Ti2N in P42/mnm, Br trapped at a vacancy of N by r2SCAN+rVV10 on rescaled r2SCAN geometries (remark: not checked against measurements) => log10 of the vacancies per host atom needed to trap half of the Br (100 °C) -24.1, log10 of the vacancies per host atom needed to trap half of the Br (400 °C) -13.2, log10 of the vacancies per host atom needed to trap half of the Br (800 °C) -8.0
CoSi in P213, Br trapped at a vacancy of Si by PBEsol on rescaled r2SCAN geometries (remark: not checked against measurements; the small cell strains the interstitial, raising its energy) => log10 of the vacancies per host atom needed to trap half of the Br (100 °C) -113.4, log10 of the vacancies per host atom needed to trap half of the Br (400 °C) -62.9, log10 of the vacancies per host atom needed to trap half of the Br (800 °C) -39.5
tantalum(III) nitride in P$\bar{6}$2m, Br trapped at a vacancy of Ta, lowest-energy Ta site by r2SCAN+rVV10 on rescaled r2SCAN geometries (remark: not checked against measurements; the small cell strains the interstitial, raising its energy; includes the vacancy's move to another kind of site) => log10 of the vacancies per host atom needed to trap half of the Br (100 °C) -70.1, log10 of the vacancies per host atom needed to trap half of the Br (400 °C) -39.1, log10 of the vacancies per host atom needed to trap half of the Br (800 °C) -24.7